Li<sub>2</sub>FeV(P<sub>2</sub>O<sub>7</sub>)<sub>2</sub> (P1) / r2SCAN+U / m<sub>e</sub>* at 2° from a: 18 mₑ
Co(SO<sub>4</sub>)F (P-1) / r2SCAN+U / bulk-to-shear modulus ratio: 2.45 / longitudinal elastic wave velocity (v<sub>l</sub>): 5.23 km/s / shear wave velocity: 2.69 km/s / average sound velocity: 3.01 km/s / T<sub>Debye</sub>: 392 K / κ<sub>L</sub>,min: 1.1 W/m-K
UGa<sub>3</sub> (Pm-3m) / r2SCAN / Im ε<sub>inter</sub> at ħω = 3 eV: 14 / Im ε<sub>inter</sub> at ħω = 5 eV: 11
ZnCo<sub>4</sub>Se<sub>8</sub> (F-43m) / r2SCAN (remark: metallic, and in good metals electrons carry most of the heat) / bulk-to-shear modulus ratio: 3.82 / longitudinal elastic wave velocity (v<sub>l</sub>): 3.91 km/s / shear wave velocity: 1.72 km/s / average sound velocity: 1.95 km/s / T<sub>Debye</sub>: 216 K / κ<sub>L</sub>,min: 0.57 W/m-K
Ca7In10 (R-3m) / r2SCAN / mean Bader atomic volume of calcium: 17.8 Å3 / mean Bader atomic volume of indium: 37.2 Å3
Fe<sub>11</sub>Co<sub>5</sub> (P4/mmm) / r2SCAN / elastic stiffness constant C<sub>11</sub>: 302 GPa / elastic stiffness constant C<sub>12</sub>: 147 GPa / elastic stiffness constant C<sub>13</sub>: 144 GPa / elastic stiffness constant C<sub>33</sub>: 302 GPa / elastic stiffness constant C<sub>44</sub>: 138 GPa / elastic stiffness constant C<sub>66</sub>: 135 GPa
Y<sub>4</sub>Mg<sub>2</sub>C (Cmmm) / r2SCAN / resistivity–mean free path product along the worst axis: 117 ×10⁻¹⁶ Ω m²
LiYI4 (P2/m) / r2SCAN shifted to the HSE06 gap + SOC / theoretical energy difference ΔE (absorption onset minus band gap): 1.03 eV / threshold energy for direct absorption of 10 per micrometer: 4.05 eV / α<sub>dir</sub>(589 nm): 0.00 per μm / ideal solar cell efficiency η (thickness L = 0.5 μm, direct absorption): 2.9 %
TaPt<sub>6</sub>Ag (P4/mmm) / r2SCAN / Fermi-level DOS projected onto Ta 5d orbitals (per eV per Ta atom): 0.33 / Fermi-level DOS projected onto Pt 5d orbitals (per eV per Pt atom): 0.79 / Fermi-level DOS projected onto Ag 4d orbitals (per eV per Ag atom): 0.18
ErCuSn (P6<sub>3</sub>/mmc) / r2SCAN / position of the reflectivity dip: 440 nm / reflectance at the dip: 34 %
Ag<sub>4</sub>BrClF<sub>2</sub> (Pmmn) / r2SCAN / NN Ag–F separation: 2.22 angstrom / NN Ag–Cl separation: 2.51 angstrom / NN Ag–Br separation: 2.69 angstrom
CuAl(SO<sub>4</sub>)<sub>2</sub>Cl·14H<sub>2</sub>O (P-1) / r2SCAN+rVV10 / dE_g/dP: -41.8 meV/GPa / theoretical hydrostatic deformation potential of the gap (dE_g/dlnV): 1.36 eV / theoretical change in the smallest direct energy gap per unit volumetric strain: 1.33 eV / bulk modulus of elasticity: 32.7 GPa
KLiZnS<sub>2</sub> (I-4m2) / r2SCAN / conduction-band effective mass: 0.30 mₑ
TiNi4Si2 (P42/mnm) / r2SCAN / average net Bader charge per Ti atom: 1.49 e / average net Bader charge per Ni atom: -0.43 e / average net Bader charge per Si atom: 0.11 e
V<sub>5</sub>W<sub>2</sub>Ir (I4/mmm) / r2SCAN / Im ε<sub>inter</sub> at ħω = 0.5 eV: 84 / Im ε<sub>inter</sub> at ħω = 0.75 eV: 61 / Im ε<sub>inter</sub> at ħω = 1 eV: 61 / Im ε<sub>inter</sub> at ħω = 1.25 eV: 42 / Im ε<sub>inter</sub> at ħω = 1.5 eV: 40 / Im ε<sub>inter</sub> at ħω = 2 eV: 29
Ta3InC (Cmcm) / r2SCAN / N(E<sub>F</sub>) including spin-orbit coupling: 0.33 per eV per atom
LiNd2OsO6 (P21/c) / r2SCAN / magnitude of the Os spin magnetic moment with spin-orbit coupling, excluding 4f moments: 1.31 μB
Ta2Zn3Al (P63/mmc) / r2SCAN / elastic stiffness constant C<sub>11</sub>: 321 GPa / elastic stiffness constant C<sub>12</sub>: 87.3 GPa / elastic stiffness constant C<sub>13</sub>: 105 GPa / elastic stiffness constant C<sub>33</sub>: 288 GPa / elastic stiffness constant C<sub>44</sub>: 114 GPa
Zr<sub>5</sub>Ga<sub>2</sub>C<sub>3</sub> (R-3m) / r2SCAN / 4d-projected electron count per Zr site in the occupied bands: 2.8 / 4s-projected electron count per Ga site in the occupied bands: 1.3 / gallium 4s band centre (filled states only, Fermi level at zero): -5.63 eV / 4p-projected electron count per Ga site in the occupied bands: 2.2 / gallium 4p band centre (filled states only, Fermi level at zero): -1.74 eV / 2p-projected electron count per C site in the occupied bands: 3.3
SrPbF<sub>6</sub> (Fm-3m) / r2SCAN / 6s-projected electron count per Pb site in the occupied bands: 0.7 / centre of gravity of the occupied Pb 6s states with respect to the top of the valence band: -5.38 eV / 6p-projected electron count per Pb site in the occupied bands: 0.6 / centre of gravity of the occupied Pb 6p states with respect to the top of the valence band: -2.19 eV / 2p-projected electron count per F site in the occupied bands: 5.6 / centre of gravity of the occupied F 2p states with respect to the top of the valence band: -0.73 eV
ErLuAg<sub>2</sub>O<sub>4</sub> (P-3m1) / HSE06 (remark: 4f levels left out) / theoretical VBM–CBM gap: 3.62 eV
La<sub>2</sub>Ru<sub>5</sub>B<sub>4</sub> (Fmmm) / r2SCAN / reflectivity (450 nm): 46 % / reflectivity (550 nm): 43 % / reflectivity (633 nm): 44 % / reflectivity (650 nm): 44 %
Ca<sub>2</sub>AgSi<sub>3</sub> (Fddd) / r2SCAN / mean interband ε″ (800–2500 nm): 14
TlAgF<sub>4</sub> (Cmmm) / r2SCAN / c-axis hole mass m<sub>h</sub>,c: 2.8 mₑ / hole effective mass along the a axis: 12 mₑ / hole effective mass along b: 15 mₑ